Simulation summary

Within r2SCAN+rVV10, BiIn3Se6 in C2/m, monoclinic is found to have a magnetic moment of 0.00 Bohr magnetons per atom.

As2BeO6 in C2, monoclinic was studied in DFT-HSE06, where its magnetic moment equals 0.00 Bohr magnetons per atom.

MnO16Rb8W3 in Pm, monoclinic was studied in r2SCAN+U (remark: the magnetic order is undecided), where its magnetic moment equals 0.04 Bohr magnetons per atom.

Within DFT-r2SCAN, ordered Ti3Sn0.0625Si0.9375 in P-6m2, hexagonal is found to have a magnetic moment of 0.00 Bohr magnetons per atom.

Within DFT-r2SCAN, CuHgPd6RhRuSc10 in P4mm, tetragonal is found to have a magnetic moment of 0.00 Bohr magnetons per atom.

InNi2Sb in Pmma, orthorhombic was studied in r2SCAN+rVV10, where its magnetic moment equals 0.00 Bohr magnetons per atom.

Within DFT-PBEsol, Si2V in Cmcm, orthorhombic is found to have a magnetic moment of 0.00 Bohr magnetons per atom.

Within DFT-r2SCAN, Bi2Hf2NaTa4 in Amm2, orthorhombic is found to have a magnetic moment of 0.00 Bohr magnetons per atom.